Simulation summary

At the HISS level, a Ge vacancy near the SiO2/strained Si0.75Ge0.25(001) interface (in-plane lattice parameter of Si) (2.1 Å into Si0.75Ge0.25 from interface 1, local environment 1 Ge + 3 Si) (remark: one site in one model; the defect moves or rebonds away from this site; includes a wider rearrangement of the stack; its rebonding leaves an atom further out short of a bond; the same calculation in HSE06 missed its lab check) shows a (+1/0) charge transition level above the VBM of Si0.75Ge0.25 of 0.01 eV and a (0/-1) charge transition level above the VBM of Si0.75Ge0.25 of 0.59 eV.
According to TASK, the near-interface Au_Si centre in HfO2/SiO2/Si0.75Ge0.25(001) with Si0.75Ge0.25 strained to Si (3.0 Å below interface 1 on the Si0.75Ge0.25 side, top SiO2/Si0.75Ge0.25(001) interface) (remark: one site in one model; one charge is only metastable) has a (+1/0) charge transition level above the VBM of Si0.75Ge0.25 of -0.26 eV and a (-1/-2) charge transition level above the VBM of Si0.75Ge0.25 of 1.01 eV.